{"formula": "Mn7As3P", "sg": "Amm2", "xc": "r²SCAN", "energy of formation [eV per atom]": -0.32}
{"formula": "Sr2HgP2", "sg": "Cmc2_1", "case": "Na(Sr) (5-fold site), dopant: Na, 12.5%", "xc": "HSE06", "computed widest gap near the Fermi level [eV]": 1.010, "computed gap between filled and empty levels [eV]": 0.000}
{"formula": "Cs2TaOCl5", "sg": "I4mm", "case": "Cs(i)⁰, supercell size: 36 atoms", "xc": "HSE06", "computed widest gap near the Fermi level [eV]": 3.769, "computed gap between filled and empty levels [eV]": 0.000, "largest spin moment on one atom [μB]": 0.179}
{"formula": "Au3Cu7", "sg": "P-1", "case": "Cu(Au)⁰ (next to 2 Au and 10 Cu), 30-atom simulation cell, Cu-rich chemical potentials", "xc": "PET-OMAD-S (machine-learned potential)", "defect formation energy [eV]": 0.06}
{"formula": "Sr2NiCuP2(11-20) surface", "sg": "P-6m2", "case": "film 7.9 angstroms in thickness", "xc": "r²SCAN", "surface energy [J/m²]": 1.07}
{"formula": "Cu6Zn5Ge", "sg": "P2/m", "xc": "HSE06", "computed band gap [eV]": 0.00}
{"formula": "Ti3Mo2Co(101) surface", "sg": "P4/mmm", "case": "film 11.6 angstroms in thickness", "xc": "r²SCAN", "mean distance to the nearest neighbour [Å]": 2.582, "distance between the film's outermost nuclei [Å]": 10.41, "shortest distance between two atoms [Å]": 2.521}
{"formula": "TaWMo2S8", "sg": "Pm", "case": "Vac(Mo)⁰ (site 1 of 2), supercell size: 24 atoms", "xc": "r2SCAN+rVV10", "density of states within about 0.4 eV of the Fermi level [states/eV per atom]": 0.380}
{"formula": "MgZn3Si2O8", "sg": "C2", "case": "Vac(Zn)⁰ (site 1 of 2), supercell size: 28 atoms", "xc": "r²SCAN", "net spin moment of the cell [μB]": 2, "largest spin moment on one atom [μB]": 0.245}
{"formula": "BaPd2SnSb", "sg": "P4/nmm", "case": "Vac(Ba)⁰, 30-atom cell, chemical potentials of the pure elements", "xc": "r²SCAN", "defect formation energy [eV]": 4.00}
{"formula": "V6MnIn", "sg": "Pm-3", "case": "Va(V)⁰, supercell size: 32 atoms", "xc": "HSE06", "density of states within about 0.4 eV of the Fermi level [states/eV per atom]": 0.744}
{"formula": "ZnCd2Hg4STe6", "sg": "Cm", "xc": "PBEsol", "energy of mixing from Cd3Hg4STe6 and Zn3Hg4STe6 in the Cm structure [meV/atom]": -1.418}
{"formula": "Nb2VPd9", "sg": "P4/mmm", "xc": "TASK", "density of states within about 0.4 eV of the Fermi level [states/eV per atom]": 0.740, "spin polarisation near the Fermi level [%]": 66.79, "largest spin moment on one atom [μB]": 2.643}
{"formula": "BaIrAs2", "case": "(001) thin film, approximately 11 Å thick, indexed in the ordered unit cell, with Ru on the outermost Ir sites", "xc": "HSE06", "work function [eV]": 3.38}
{"formula": "MgBiO3", "sg": "R-3", "xc": "PBEsol", "mean electron mass [electron masses]": 0.68}
{"formula": "CsTlO2", "sg": "R-3m", "xc": "MVS", "mean electron mass [electron masses]": 0.33}
{"formula": "silver difluoride(010) surface", "sg": "Pbcn", "case": "film 10.6 angstroms in thickness", "xc": "PBEsol", "work function [eV]": 7.22}
{"formula": "Nb4Ni(010) surface", "sg": "Fmmm", "case": "film 6.4 angstroms in thickness", "xc": "r²SCAN", "density of states within about 0.2 eV of the Fermi level [states/eV per atom]": 1.143}
{"formula": "GeSbTe", "sg": "Pnna", "case": "sheet, 2 layers", "xc": "rev-vdW-DF2", "remark": "doubtful", "hole mass (harmonic mean over directions) [m_e]": 0.900}
{"formula": "Cs2MoF6", "sg": "P-3m1", "case": "K(Cs), 1/6 substitution", "xc": "revPBE0", "remark": "doubtful: the cells may differ in a second way, such as a distortion that only some of them made, so their differences needn't come from the stated change", "computed widest gap near the Fermi level [eV]": 3.826, "computed gap between filled and empty levels [eV]": 3.221}
{"formula": "Co4Cu", "sg": "P-6m2", "xc": "MACE-MPA-0 (machine-learned potential)", "elastic constant C44 [GPa]": 62.94, "Poisson's ratio (Hill average)": 0.309}
{"formula": "SnGe14Si", "sg": "R3m", "case": "Vac(Ge)⁰ (site 9 of 14), supercell size: 48 atoms", "xc": "HSE06", "computed gap between filled and empty levels [eV]": 0.000, "largest spin moment on one atom [μB]": 0.000}
{"formula": "In2Se", "sg": "C2/m", "case": "(110) surface, 7.8 Å film", "xc": "HSE06", "computed band gap [eV]": 0.00}
{"formula": "pyrite-type PbO2", "sg": "Pa-3", "case": "(110) surface, 7.6 Å film", "experiment": "bulk PbO2 (β, P42/mnm): optical gap = 1.7 eV", "xc": "HSE12s", "computed band gap [eV]": 1.02}